When the gas-phase reaction BH2N(CH3)2 → BH2N(CH2)(CH3) + H is calculated with a collision-limit estimate on r2SCAN-D4//PBE0-D3(BJ) with Lindemann falloff (remark: not checked against measurements), the log10 of the upper limit to the rate constant in s⁻¹ at 300 °C in 100 Pa of N<sub>2</sub> is -16.3.
When the gas-phase reaction cyclo[C(CH3)(SiI3)CHCHCHCH] → cyclo[C(CH3)(SiI2)CHCHCHCH] + I is calculated with a collision-limit estimate on ωB97M-V//PBE0-D3(BJ) with Lindemann falloff (remark: not checked against measurements), the log10 of the upper limit to the rate constant in s⁻¹ at 300 °C in 100 Pa of N<sub>2</sub> is -8.7.
We ran a collision-limit estimate on ωB97M(2)//PBE0-D3(BJ) with Lindemann falloff on the gas-phase reaction CH3CH(CH3)NH2 → CH3CHNH2 + CH3 (remark: not checked against measurements) and found that its log10 of the upper limit to the rate constant in s⁻¹ at 300 °C in 100 Pa of N<sub>2</sub> is -12.5.
When the gas-phase reaction Al(CH3CH(CH2)CH3)I2 → AlI2 + CH3CH(CH2)CH3 is calculated with a collision-limit estimate on r2SCAN-D4//PBE0-D3(BJ) with Lindemann falloff (remark: not checked against measurements), the log10 of the upper limit to the rate constant in s⁻¹ at 300 °C in 100 Pa of N<sub>2</sub> is -6.5.
When the gas-phase reaction Al(iPr-amd)Cl2 → Al(iPr-amd)Cl + Cl (iPr-amd: N,N'-diisopropylacetamidinate) is calculated with a collision-limit estimate on ωB97M(2)//PBE0-D3(BJ) with Lindemann falloff (remark: not checked against measurements), the log10 of the upper limit to the rate constant in s⁻¹ at 300 °C in 100 Pa of N<sub>2</sub> is -30.4.
We ran a collision-limit estimate on ωB97M-V//PBE0-D3(BJ) with Lindemann falloff on the gas-phase reaction Al(C2H5)3 → Al(C2H5)2 + C2H5 (remark: not checked against measurements) and found that its log10 of the upper limit to the rate constant in s⁻¹ at 300 °C in 100 Pa of N<sub>2</sub> is -10.1.
When the gas-phase reaction Ti(CH3CH(CH3)O)4 → Ti(CH3CH(CH3)O)3 + CH3CH(CH3)O is calculated with a collision-limit estimate on PBE0-D3(BJ) with Lindemann falloff (remark: not checked against measurements), the log10 of the upper limit to the rate constant in s⁻¹ at 300 °C in 100 Pa of N<sub>2</sub> is -13.1.
When the gas-phase reaction Al(MeCp)I2 → AlI2 + MeCp is calculated with a collision-limit estimate on ωB97M-V//PBE0-D3(BJ) with Lindemann falloff (remark: not checked against measurements), the log10 of the upper limit to the rate constant in s⁻¹ at 300 °C in 100 Pa of N<sub>2</sub> is -10.0.
We ran a collision-limit estimate on PBE0-D3(BJ) with Lindemann falloff on the gas-phase reaction Al(Me-amd)Cl2 → Al(Me-amd)Cl + Cl (Me-amd: N,N'-dimethylacetamidinate) (remark: not checked against measurements) and found that its log10 of the upper limit to the rate constant in s⁻¹ at 300 °C in 100 Pa of N<sub>2</sub> is -28.9.
When the gas-phase reaction Rh(Me-amd)(CO)2 → Rh(CO)2 + Me-amd (Me-amd: N,N'-dimethylacetamidinate) is calculated with a collision-limit estimate on PBE0-D3(BJ) with Lindemann falloff (remark: not checked against measurements), the log10 of the upper limit to the rate constant in s⁻¹ at 300 °C in 100 Pa of N<sub>2</sub> is -12.8.
We ran a collision-limit estimate on ωB97M(2)//PBE0-D3(BJ) with Lindemann falloff on the gas-phase reaction SiH3OC(CF3)(CHC(CF3)(O)) → SiH2OC(CF3)(CHC(CF3)(O)) + H (remark: not checked against measurements) and found that its log10 of the upper limit to the rate constant in s⁻¹ at 300 °C in 100 Pa of N<sub>2</sub> is -0.2.
When the gas-phase reaction Al(CH3)Br2 → Al(CH3)Br + Br is calculated with a collision-limit estimate on ωB97M(2)//PBE0-D3(BJ) with Lindemann falloff (remark: not checked against measurements), the log10 of the upper limit to the rate constant in s⁻¹ at 300 °C in 100 Pa of N<sub>2</sub> is -21.7.
When the gas-phase reaction MoBr3 → MoBr2 + Br is calculated with a collision-limit estimate on ωB97M(2)//PBE0-D3(BJ) with Lindemann falloff (remark: not checked against measurements), the log10 of the upper limit to the rate constant in s⁻¹ at 300 °C in 100 Pa of N<sub>2</sub> is -16.1.
When the gas-phase reaction Ru(PF3)5 → Ru(PF3)4 + PF3 is calculated with a collision-limit estimate on ωB97M-V//PBE0-D3(BJ) with Lindemann falloff (remark: not checked against measurements), the log10 of the upper limit to the rate constant in s⁻¹ at 300 °C in 100 Pa of N<sub>2</sub> is 3.3.
When the gas-phase reaction SiCl3N(C(CH3)(NCH(CH3)2))(CH(CH3)2) → SiCl3N(C(CH3)(NCH(CH3)2))(CHCH3) + CH3 is calculated with a collision-limit estimate on CCSD(T)//PBE0-D3(BJ) with Lindemann falloff (remark: not checked against measurements), the log10 of the upper limit to the rate constant in s⁻¹ at 300 °C in 100 Pa of N<sub>2</sub> is -9.7.
When the gas-phase reaction AlBr2I → AlBr2 + I is calculated with a collision-limit estimate on CCSD(T)//PBE0-D3(BJ) with Lindemann falloff (remark: not checked against measurements), the log10 of the upper limit to the rate constant in s⁻¹ at 300 °C in 100 Pa of N<sub>2</sub> is -16.6.
We ran a collision-limit estimate on ωB97M(2)//PBE0-D3(BJ) with Lindemann falloff on the gas-phase reaction Sc(Me-amd)Cp2 → Sc(CH3NC(CH3)NCH2)Cp2 + H (Me-amd: N,N'-dimethylacetamidinate) (remark: not checked against measurements) and found that its log10 of the upper limit to the rate constant in s⁻¹ at 300 °C in 100 Pa of N<sub>2</sub> is -16.5.
When the gas-phase reaction BH2OH → BHOH + H is calculated with a collision-limit estimate on PBE0-D3(BJ) with Lindemann falloff (remark: not checked against measurements), the log10 of the upper limit to the rate constant in s⁻¹ at 300 °C in 100 Pa of N<sub>2</sub> is -24.3.
We ran a collision-limit estimate on r2SCAN-D4//PBE0-D3(BJ) with Lindemann falloff on the gas-phase reaction Al(N(CH3)2)2(hfac) → Al(N(CH3)2)2 + hfac (hfac: hexafluoroacetylacetonate) (remark: not checked against measurements) and found that its log10 of the upper limit to the rate constant in s⁻¹ at 300 °C in 100 Pa of N<sub>2</sub> is -29.4.
When the gas-phase reaction HiPr-amd → CH3CH(CH3)NHC(CH3)NCHCH3 + CH3 (HiPr-amd: N,N'-diisopropylacetamidine) is calculated with a collision-limit estimate on r2SCAN-D4//PBE0-D3(BJ) with Lindemann falloff (remark: not checked against measurements), the log10 of the upper limit to the rate constant in s⁻¹ at 300 °C in 100 Pa of N<sub>2</sub> is -5.5.
When the gas-phase reaction NiCp(NO) → NiCp + NO is calculated with a collision-limit estimate on ωB97M(2)//PBE0-D3(BJ) with Lindemann falloff (remark: not checked against measurements), the log10 of the upper limit to the rate constant in s⁻¹ at 300 °C in 100 Pa of N<sub>2</sub> is -11.3.
We ran a collision-limit estimate on PBE0-D3(BJ) with Lindemann falloff on the gas-phase reaction MoCp(CO)2(NO) → Mo(CO)2(NO) + Cp (remark: not checked against measurements) and found that its log10 of the upper limit to the rate constant in s⁻¹ at 300 °C in 100 Pa of N<sub>2</sub> is -23.1.
We ran a collision-limit estimate on ωB97M(2)//PBE0-D3(BJ) with Lindemann falloff on the gas-phase reaction SiH3I → SiH3 + I (remark: not checked against measurements) and found that its log10 of the upper limit to the rate constant in s⁻¹ at 300 °C in 100 Pa of N<sub>2</sub> is -14.6.
When the gas-phase reaction IrH(PF3)4 → Ir(PF3)4 + H is calculated with a collision-limit estimate on r2SCAN-D4//PBE0-D3(BJ) with Lindemann falloff (remark: not checked against measurements), the log10 of the upper limit to the rate constant in s⁻¹ at 300 °C in 100 Pa of N<sub>2</sub> is -12.6.
When the gas-phase reaction BBr3 → BBr2 + Br is calculated with a collision-limit estimate on ωB97M-V//PBE0-D3(BJ) with Lindemann falloff (remark: not checked against measurements), the log10 of the upper limit to the rate constant in s⁻¹ at 300 °C in 100 Pa of N<sub>2</sub> is -23.9.
We ran a collision-limit estimate on ωB97M-V//PBE0-D3(BJ) with Lindemann falloff on the gas-phase reaction MoCl4 → MoCl3 + Cl (remark: not checked against measurements) and found that its log10 of the upper limit to the rate constant in s⁻¹ at 300 °C in 100 Pa of N<sub>2</sub> is -13.3.
We ran a collision-limit estimate on ωB97M(2)//PBE0-D3(BJ) with Lindemann falloff on the gas-phase reaction Al(CH3)2Cp → Al(CH3)Cp + CH3 (remark: not checked against measurements) and found that its log10 of the upper limit to the rate constant in s⁻¹ at 300 °C in 100 Pa of N<sub>2</sub> is -11.8.
When the gas-phase reaction Al(N(CH3)2)2(hfac) → Al(N(CH3)2)(hfac) + N(CH3)2 (hfac: hexafluoroacetylacetonate) is calculated with a collision-limit estimate on ωB97M-V//PBE0-D3(BJ) with Lindemann falloff (remark: not checked against measurements), the log10 of the upper limit to the rate constant in s⁻¹ at 300 °C in 100 Pa of N<sub>2</sub> is -6.8.
We ran a collision-limit estimate on PBE0-D3(BJ) with Lindemann falloff on the gas-phase reaction WOBr4 → WBr4 + O (remark: not checked against measurements) and found that its log10 of the upper limit to the rate constant in s⁻¹ at 300 °C in 100 Pa of N<sub>2</sub> is -32.9.
When the gas-phase reaction MoCp2Cl2 → MoCpCl2 + Cp is calculated with a collision-limit estimate on CCSD(T)//PBE0-D3(BJ) with Lindemann falloff (remark: not checked against measurements; the products need a change of spin), the log10 of the upper limit to the rate constant in s⁻¹ at 300 °C in 100 Pa of N<sub>2</sub> is -3.8.
We ran a collision-limit estimate on PBE0-D3(BJ) with Lindemann falloff on the gas-phase reaction RuOF2 → RuOF + F (remark: not checked against measurements; a ground state's spin is unsure) and found that its log10 of the upper limit to the rate constant in s⁻¹ at 300 °C in 100 Pa of N<sub>2</sub> is -23.8.
When the gas-phase reaction AlH2(hfac) → AlH2 + hfac (hfac: hexafluoroacetylacetonate) is calculated with a collision-limit estimate on ωB97M-V//PBE0-D3(BJ) with Lindemann falloff (remark: not checked against measurements), the log10 of the upper limit to the rate constant in s⁻¹ at 300 °C in 100 Pa of N<sub>2</sub> is -32.6.